Computed values

Task: estimate the PBEsol (partly with r2SCAN force constants) + T-matrix and Boltzmann transport result for interstitial P in 3C-SiC (F-43m) (charge +1, no free-carrier scattering, 1e20 defects/cm³) (remark: the same calculation in r2SCAN missed its lab check on dopants that give free carriers; the defect's scattering is probably a little low; may not be converged in the phonon mesh; from a small supercell, whose images affect the defect strongly).
Answer: relative reduction in κ_ph (300 K) 64 % and excess thermal resistivity at room temperature 3.7 m K/kW

Task: estimate the PBEsol (partly with r2SCAN force constants) + T-matrix and Boltzmann transport result for Ca incorporated on the In sublattice in bixbyite indium sesquioxide (Ia-3) (C2-symmetric In site, charge +1, no free-carrier scattering, 1e20 defects/cm³) (remark: the same calculation in r2SCAN missed its lab check on dopants that give free carriers; the defect's scattering is probably a little low).
Answer: relative reduction in κ_ph (300 K) 17 % and excess thermal resistivity at room temperature 16 m K/kW

Q: What does PBEsol (partly with r2SCAN force constants) + T-matrix and Boltzmann transport give for the F interstitial in aluminium arsenide (charge -1, no free-carrier scattering, 1e20 defects/cm³) (remark: the same calculation in r2SCAN missed its lab check on dopants that give free carriers; the defect's scattering is probably a little low)?
A: The relative reduction in κ_ph (300 K) is 51 % and the excess thermal resistivity at room temperature is 15 m K/kW.